With r2SCAN, we obtain for Pb2AgNaF6 (R3, rhombohedral) an E_f of -2.3 eV/atom.
Calculations on NaLa3Fe4O12 (I4/mmm) with r2SCAN yield an E_f of -2.5 eV/atom.
With r2SCAN+U, we obtain for VBO4 (I-4, tetragonal) (spin-unpolarized) an E_f of -2.4 eV/atom.
With r2SCAN, we obtain for Cu3WO6 (P1) an E_f of -1.2 eV/atom.
With r2SCAN+rVV10, we obtain for FeCuK2I6 (P21/c, monoclinic) an E_f of -0.8 eV/atom.
With r2SCAN+rVV10, we obtain for LaAgCs2Cl6 (Fm-3m, cubic) an E_f of -2.2 eV/atom.
Calculations on Ni3BaO6 (Cmcm, orthorhombic) with r2SCAN+U yield an E_f of -1.4 eV/atom.
Calculations on Ti2HfN3Cl3 (Aea2, orthorhombic) (spin-unpolarized) with r2SCAN+rVV10 yield an E_f of -2.0 eV/atom.
Calculations on NdTeBr (P4/nmm) with PBE yield an E_f of -1.6 eV/atom.
Calculations on Ta2CBr2 (R-3m) with r2SCAN+rVV10 yield an E_f of -0.8 eV/atom.
With r2SCAN+rVV10, we obtain for CsZnFeTe3 (Pmm2) an E_f of -0.5 eV/atom.
With r2SCAN, we obtain for EuRhIn2 (Cmcm) an E_f of -0.7 eV/atom.